DFT results

Formula  Space group  Method  Result
SrPtF6  R-3m  r2SCAN  average Bader volume per Sr atom 16.6 Å^3; average Bader volume per Pt atom 12.4 Å^3; average Bader volume per F atom 12.9 Å^3
GaIr2Y2  Immm  r2SCAN  average Bader volume per Y atom 15.1 Å^3; average Bader volume per Ir atom 26.7 Å^3; average Bader volume per Ga atom 16.9 Å^3
V2URbO8  P-3m1  r2SCAN+U  average Bader volume per Rb atom 27.5 Å^3; average Bader volume per U atom 15.7 Å^3; average Bader volume per V atom 7.9 Å^3; average Bader volume per O atom 19.0 Å^3
Cd2RbF6  P-31m  r2SCAN  average Bader volume per Rb atom 28.1 Å^3; average Bader volume per Cd atom 13.9 Å^3; average Bader volume per F atom 17.6 Å^3
CdNpMoO6  P42nm  r2SCAN+U  average Bader volume per Cd atom 13.8 Å^3; average Bader volume per Np atom 14.3 Å^3; average Bader volume per Mo atom 10.7 Å^3; average Bader volume per O atom 13.2 Å^3
Sc8GeAs5  I-4  r2SCAN  average Bader volume per Sc atom 12.0 Å^3; average Bader volume per Ge atom 30.4 Å^3; average Bader volume per As atom 29.8 Å^3
C24H16O4  C2  r2SCAN+rVV10  average Bader volume per C atom 9.6 Å^3; average Bader volume per H atom 5.9 Å^3; average Bader volume per O atom 17.2 Å^3
CuCeBaS4  P2_1/m  r2SCAN  average Bader volume per Ba atom 26.0 Å^3; average Bader volume per Ce atom 18.3 Å^3; average Bader volume per Cu atom 12.2 Å^3; average Bader volume per S atom 26.0 Å^3
AgCa2SrN  P4/mmm  r2SCAN+rVV10  average Bader volume per Sr atom 20.7 Å^3; average Bader volume per Ca atom 15.8 Å^3; average Bader volume per Ag atom 49.0 Å^3; average Bader volume per N atom 21.0 Å^3
Sc6Pt5Al  P2/m  r2SCAN  average Bader volume per Sc atom 10.4 Å^3; average Bader volume per Pt atom 27.3 Å^3; average Bader volume per Al atom 17.6 Å^3
Al20Ti2Yb  Fd-3m  r2SCAN  average Bader volume per Yb atom 16.0 Å^3; average Bader volume per Ti atom 11.4 Å^3; average Bader volume per Al atom 17.3 Å^3
Cu2O3  Cmmm  r2SCAN  average Bader volume per Cu atom 8.4 Å^3; average Bader volume per O atom 10.9 Å^3
C15H13ClN2OS  P-1  r2SCAN+rVV10  average Bader volume per C atom 10.1 Å^3; average Bader volume per H atom 6.3 Å^3; average Bader volume per O atom 13.9 Å^3; average Bader volume per N atom 14.0 Å^3; average Bader volume per S atom 32.9 Å^3; average Bader volume per Cl atom 31.1 Å^3
SnSrSiS4  P2_1/m  r2SCAN  average Bader volume per Sr atom 19.2 Å^3; average Bader volume per Sn atom 24.2 Å^3; average Bader volume per Si atom 5.4 Å^3; average Bader volume per S atom 30.6 Å^3
AgBr5  P2_1/m  r2SCAN+rVV10  average Bader volume per Ag atom 22.2 Å^3; average Bader volume per Br atom 33.8 Å^3
TaBiCaO5  Pbca  r2SCAN  average Bader volume per Ca atom 11.6 Å^3; average Bader volume per Bi atom 20.4 Å^3; average Bader volume per Ta atom 9.9 Å^3; average Bader volume per O atom 14.6 Å^3